DFT results

Within r2SCAN, CdCs2O6Se2 (R-3m) is found to have a specific heat capacity at constant volume cV (T = 298 K) of 0.356 J/g·K. EuKS4Si (P21) was studied in r2SCAN, where its energy above hull (E_hull) equals 0.0 meV atom⁻¹, its cohesive energy (E_coh) equals 4.27 eV atom⁻¹ and its crystal density equals 3.19 g/cm3. Experimentally, EuKS4Si (monoclinic) has a density of 3.345 g/cm³ (170 K, calculated from X-ray cell, X-ray diffraction).